Simulation summary

In-Zn-O in the amorphous phase (In:Zn at. ratio 1:1), interstitial H (charge 0; as H on metal; nearest metals Zn at 1.8 Å, Zn at 1.8 Å, In at 3.6 Å, In at 3.6 Å and Zn at 3.6 Å) | LAK on r²SCAN geometries (remark: not checked against measurements; a learned potential made the glass; this form is never the stable one in HSE06) | overall ESR hyperfine broadening from In, Ga and H nuclei (standard deviation σ): 14.8 mT | rms width of the whole ESR spectrum from In, Ga and H hyperfine coupling with the dominant nucleus omitted: 4.0 mT | spin participation number divided by the number of atoms in the cell (N ≈ 160): 0.044
low-density a-InGaZnO₄ (ρ = 4.75 g/cm³), interstitial H (charge 0; as H on metal; nearest metals Zn at 1.8 Å, Zn at 1.8 Å, In at 2.7 Å, Ga at 2.9 Å and In at 3.1 Å) | HSE06 on r²SCAN geometries (remark: not checked against measurements; a learned potential made the glass; the structure isn't a minimum in HSE06; this form is never the stable one in HSE06) | overall ESR hyperfine broadening from In, Ga and H nuclei (standard deviation σ): 16.9 mT | rms width of the whole ESR spectrum from In, Ga and H hyperfine coupling with the dominant nucleus omitted: 7.6 mT | spin participation number divided by the number of atoms in the cell (N ≈ 170): 0.042
amorphous phase of In-Ga-Zn-O with 1:1:2 cation stoichiometry, interstitial H (charge 0; as H on metal; nearest metals Zn at 1.7 Å, Zn at 1.7 Å, Ga at 2.7 Å, Zn at 3.1 Å and In at 3.2 Å) | LAK on r²SCAN geometries (remark: not checked against measurements; a learned potential made the glass; the structure isn't a minimum in HSE06; this form is never the stable one in HSE06) | overall ESR hyperfine broadening from In, Ga and H nuclei (standard deviation σ): 12.2 mT | rms width of the whole ESR spectrum from In, Ga and H hyperfine coupling with the dominant nucleus omitted: 7.2 mT | spin participation number divided by the number of atoms in the cell (N ≈ 160): 0.055
amorphous In-Ga-Zn oxide (In:Ga:Zn = 1:3:2), O vacancy (charge +1; the missing O was bonded to 1 Ga and 3 Zn; nearest metals Zn at 1.4 Å, Ga at 1.6 Å, Ga at 3.2 Å, Zn at 3.2 Å and Ga at 3.6 Å) | LAK on r²SCAN geometries (remark: not checked against measurements; a learned potential made the glass; this form is never the stable one in HSE06) | overall ESR hyperfine broadening from In, Ga and H nuclei (standard deviation σ): 37.4 mT | rms width of the whole ESR spectrum from In, Ga and H hyperfine coupling with the dominant nucleus omitted: 2.5 mT | spin participation number divided by the number of atoms in the cell (N ≈ 170): 0.045